Computed values

## AlRhF6 [R32], (10-11) surface
r2SCAN meta-GGA results
adsorption energy of CO by the try's functional: -2.44 eV
length of the adsorbed CO's bond: 1.126 Å

## Cs2LiLuCl6 (cesium lithium lutetium chloride) [Fm-3m, No. 225], (111) surface
r2SCAN meta-GGA results
adsorption energy of CO by the try's functional: -0.24 eV

## MgSnF6 (magnesium tin fluoride) [R-3, No. 148], (01-12) surface
r2SCAN meta-GGA results
adsorption energy of CO by the try's functional: -0.39 eV

## NaSc6OsI12 (sodium scandium osmium iodide) [R-3, No. 148], (11-20) surface
r2SCAN meta-GGA results
adsorption energy of CO by the try's functional: -0.58 eV
length of the adsorbed CO's bond: 1.125 Å

## AgLiMg2O12P2PdS(110) surface [C2/c, No. 15], slab: large
r²SCAN+rVV10 results
adsorption energy of CO by the try's functional: -1.32 eV

## AgCr2F7 [P-1], (10-1) surface
r2SCAN meta-GGA results
adsorption energy of CO by the try's functional: -1.16 eV
length of the adsorbed CO's bond: 1.124 Å

## LiSc6RuI12 (lithium scandium ruthenium iodide) [R-3, No. 148], (11-20) surface
r²SCAN+rVV10 results
adsorption energy of CO by the try's functional: -0.72 eV
length of the adsorbed CO's bond: 1.126 Å

## MgInF5 (magnesium indium fluoride) [C2/c, No. 15], (11-2) surface
r2SCAN meta-GGA results
adsorption energy of CO by the try's functional: -0.38 eV

## LiMg4CoF12 [P21212], (310) surface
r2SCAN meta-GGA results
adsorption energy of CO by the try's functional: -1.21 eV
length of the adsorbed CO's bond: 1.120 Å

## Y2AlRh2F15 (yttrium aluminum rhodium fluoride) [R-3c, No. 167], (10-110) surface
r2SCAN meta-GGA results
adsorption energy of CO by the try's functional: -2.31 eV
length of the adsorbed CO's bond: 1.132 Å

## NiSc7I12 (nickel scandium iodide) [R-3, No. 148], (11-20) surface
r²SCAN+rVV10 results
adsorption energy of CO by the try's functional: -0.74 eV
length of the adsorbed CO's bond: 1.128 Å

## LiMg4CrF12 (lithium magnesium chromium fluoride) [P21212, No. 18], (310) surface
r2SCAN meta-GGA results
adsorption energy of CO by the try's functional: -1.09 eV
length of the adsorbed CO's bond: 1.118 Å